{"formula": "orthorhombic GaLiK₂As₂", "sg": "Cmce", "xc": "r²SCAN+rVV10", "ΔHf [eV/atom]": -0.72}
{"formula": "tetragonal Ga₂BaGe₂", "sg": "I4/mmm", "xc": "r²SCAN-L", "remark": "doubtful: it includes the strain energy of another functional's geometry", "ΔHf [eV/atom]": -0.37}
{"formula": "rhombohedral AlLaS₃", "sg": "R3̄c", "xc": "DFT-LDA", "ΔHf [eV/atom]": -1.72}
{"formula": "tetragonal NiNb₂", "sg": "I4/mcm", "xc": "OFR2", "remark": "doubtful: it includes the strain energy of another functional's geometry", "ΔHf [eV/atom]": -0.18}
{"formula": "monoclinic AgAuPt₇Pd₂", "sg": "Cm", "xc": "DFT (PBEsol)", "ΔHf [eV/atom]": 0.02}
{"formula": "monoclinic Mn₂VZrHf₂Si₄", "sg": "Cm", "xc": "DFT (PBEsol)", "ΔHf [eV/atom]": -0.68}
{"formula": "tetragonal InSc₆N₇", "sg": "I4/mmm", "xc": "SevenNet-l3i5 (machine-learned potential)", "ΔHf [eV/atom]": -1.62}
{"formula": "K2Pd2CoS4", "sg": "Fmmm", "xc": "DFT-LDA", "remark": "doubtful: it includes the strain energy of another functional's geometry", "ΔHf [eV/atom]": -0.83}